Simulation summary

Task: estimate the r²SCAN ΔSCF on r²SCAN+rVV10 geometries result for a Cl atom (bonded to Al of the surface; one of 2 alike) of reacted SnCl4 (split into Cl3Sn (on Al and Ni) and Cl (on Al and Ni)) on NiAl(110) (clean surface) (coverage 1.08 per nm²) (remark: not checked against measurements; other products may be lower).
Answer: Cl 2p3/2 XPS chemical shift referenced to Cl bonded to Sn in the free SnCl4 molecule after addition of the adsorbate-free surface's work function -3.36 eV, initial-state component of the Cl 2p3/2 binding energy shift with respect to Cl bound to Sn in gaseous SnCl4, vacuum-referenced by adding the adsorbate-free surface's work function -0.82 eV and final-state relaxation contribution to the Cl 2p3/2 chemical shift from chlorine bonded to tin in the free SnCl4 molecule, vacuum-referenced by adding the adsorbate-free surface's work function -2.54 eV

Q: What does RPBE//rev-vdW-DF2 give for CH2CC* + O* → CHCC* + OH* on Mo(110)?
A: The Ea relative to separately adsorbed reactants is 1.57 eV.

Task: estimate the HSE06 ΔSCF result for a Si atom (bonded to 3 O at 1.67 to 1.70 Å and 1 Hf at 2.79 Å; 1.7 Å from the defect's centre; 0.6 Å into the amorphous SiO2 from the interface) at an O vacancy (charge 0; 0.5 Å into the monoclinic HfO2 from the interface) in a stack of (001)-oriented monoclinic HfO2 on amorphous SiO2 (remark: atoms' shifts narrowly missed their lab check; one small model of the interface; the frozen core made Si's shifts 12% too large in test molecules).
Answer: Si 2p core-level shift (CLS) referenced to the same atom in the defect-free cell -1.83 eV

Task: estimate the r²SCAN-D4//ωB97X-D3(BJ) result for the gas-phase dissociation InMeI → InI + CH3 (remark: not checked against measurements).
Answer: 0 K bond dissociation energy 0.64 eV

Task: estimate the r2SCAN result for S at the coincidence interface of Mo(110) with bcc Ta(110) (one solute atom per 0.63 nm², matched at 9:8 surface cells, rotated by 19.5°, Ta strained by 1.1% and 1.1%) (remark: this method missed its lab check; an idealized interface, with no sites tried inside the Ta; an atom of the conductor has entered the other material).
Answer: solute-induced change in the work of separation per solute atom in the Rice-Wang model, solute on the Ta side after fracture (negative = embrittling) -3.88 eV and work of separation with solute minus that without, per area (solute on the Ta side of the fracture) -0.98 J m-2

Q: What does r²SCAN+rVV10 on r²SCAN geometries give for interstitial Ru in amorphous Ta2O5 (charge -1, Fermi level at mid-gap, mean over cells' lowest sites) (remark: not checked against measurements; a learned potential made the glass; charge or spin leaves the guest in some cells)?
A: The solution energy relative to bulk Ru is 4.12 eV and the E_sol (ref. free Ru atom) is -2.55 eV.

Task: estimate the LDA result for TiO2:Zr (rutile, 1 Zr_Ti in 8 f.u.) ((110) film clamped to the lattice of IrO2, space group P1, the ideal rutile cell's axes a ≤ b) (remark: the same calculation in r2SCAN+rVV10 missed its lab check; for one orientation of the dopants; the cell is polar, so this may be a frozen ferroelectric's response; r2SCAN+rVV10 missed a lab check of how strain shifts anatase's soft mode; undoped rutile TiO2 comes out much too soft).
Answer: a-axis soft-mode frequency 50 1/cm, wavenumber of the soft transverse optical phonon polarised along b 50 1/cm, wavenumber of the soft transverse optical phonon polarised along c 45 1/cm, soft-mode fraction of the ionic dielectric constant along a 0.24, ratio of the soft-mode dielectric strength to the ionic permittivity along b 0.16 and relative contribution of the soft mode to the lattice dielectric constant along c 0.51

Q: What does HISS give for the (V_Si–Li_i) defect complex in elemental silicon (net spin 2 μB at charge -1 and 1 μB at charge -2) (remark: the spin is unsure; such values missed their lab check)?
A: The E_rel (q = -1, from the q = -2 geometry) is 0.20 eV, the Huang–Rhys factor in charge state -1, starting from the geometry of charge state -2 is 8.5, the effective phonon energy ħΩ in charge state -1, along the -1/-2 configuration coordinate is 24 meV, the E_rel (q = -2, from the q = -1 geometry) is 0.20 eV, the Huang–Rhys factor in charge state -2, starting from the geometry of charge state -1 is 8.0 and the effective phonon energy ħΩ in charge state -2, along the -1/-2 configuration coordinate is 25 meV.

Q: What does rev-vdW-DF2 give for solid Ti(C6H10NO2)2(OtBu)2 (C6H10NO2 has SMILES CC([O-])=CC(=O)N(C)C) (molecular crystal, space group C2/c, 2 formula units per primitive cell)?
A: The mean Ti–O bond distance is 1.974 angstrom, the shortest intermolecular O···C distance is 3.12 angstrom, the shortest nonbonded H...H distance between molecules is 2.26 angstrom, the shortest intermolecular C···H distance is 2.94 angstrom and the shortest intermolecular Ti···C distance is 4.03 angstrom.

Task: estimate the r²SCAN+rVV10 result for one Ti atom on free-standing graphene with a six-atom hole (one ring) whose 6 rim atoms are replaced by N (where it lands).
Answer: Bader charge of Ti 1.52 e and minimum Ti–N separation 2.16 angstrom

Task: estimate the r²SCAN-D4/SMD//B3LYP-D4 with 12 explicit outer waters result for the aqueous equilibrium [Ru(OH)3(H2O)3]⁺ ⇌ [Ru(OH)4(H2O)2] + H⁺ (remark: the same calculation in ωB97M-V/SMD missed its lab check; the method's mean absolute error on like measurements is 2.6 log units).
Answer: −log Ka at 25 °C 0.7

Q: What does r²SCAN+rVV10 give for polar orthorhombic HfO2 (space group 29) with cation-site Sr at 6.25% and compensating O vacancies on 3.12% of the O sublattice ((111) film at 0% biaxial strain, one quasi-random Hf30Sr2O62 cell)?
A: The mean Sr charge state from Bader partitioning, positive for electron loss is 1.59 e, the mean Hf charge state from Bader partitioning, positive for electron loss is 2.72 e and the mean O charge state from Bader partitioning, positive for electron loss is -1.37 e.